Calculated properties

[r2SCAN+rVV10] a-SiO2 (4.1 OH/nm²), reaction O-H* + Hf(OiPr)4 → O-Hf(OiPr)3* + iPrOH (Hf(OiPr)4 = tetraisopropoxohafnium) at a full inhibitor layer of acetic acid (bound by AcOH + OH* → C2H3O2* + H2O; 3.4 per nm²), lateral cell area: 1.45 nm² (remark: not checked against measurements; one patch of a glass that a learned potential made; the separated products may be too high; the slab has a lower form): reaction energy (from the separated reactants to the separated products) = -0.74 eV
[RPBE//rev-vdW-DF2] *SiH2F2 → *SiHF2 + *H over Mo(111) (remark: not checked against measurements): reaction energy (each species adsorbed separately) = -1.03 eV
[RPBE//r2SCAN+rVV10] pristine Ru(0001), reaction SiMe3(OMe) → C4H11OSi* + H* (by C-H scission; SiMe3(OMe) = methoxytrimethylsilane), lateral cell area: 1.01 nm² (remark: not checked against measurements): reaction energy (from the separated reactants to the adsorbed products, with the surface annealed) = 0.26 eV
[r2SCAN+rVV10//rev-vdW-DF2] the reaction NH* → H* + N* on Rh(111) (remark: not checked against measurements; the slab's lower magnetic state isn't used): reaction energy (each species adsorbed separately) = -0.01 eV
[optB88-vdW//rev-vdW-DF2] H–P bond cleavage in adsorbed PH on Ir(111), leaving H* and P* (remark: not checked against measurements): reaction energy (each species adsorbed separately) = -0.58 eV